DFT results

Task: estimate the rev-vdW-DF2//r²SCAN+rVV10 result for the etch step (*Si)3SiH + HCl(g) → (*Si)3SiCl + H2(g) (HCl replacing H) on Si(111), with one H on each top Si atom (1.15 nm² cell) (remark: r2SCAN+rVV10 missed its lab check on barriers).
Answer: activation barrier (from the adsorbed state) 1.25 eV, transition-state energy (relative to the separated reactants) 1.12 eV, reverse barrier (from the adsorbed products) 2.05 eV and overall barrier (largest rise from any state to a later one, desorption included) 1.25 eV

Task: estimate the optB88-vdW//r²SCAN+rVV10 result for the reaction C-H* + RuO4 → C-(RuO4·H)* on methylated a-SiO₂ (SiOCH model) with 2.8 Si-CH₃ and 1.4 OH per nm² (slab cell with a surface area of 1.45 nm²) (remark: r2SCAN+rVV10 missed its lab check on barriers; a lower, reacted state exists; one patch of a glass that a learned potential made; the slab may have a lower form).
Answer: activation barrier (from the adsorbed state) 1.37 eV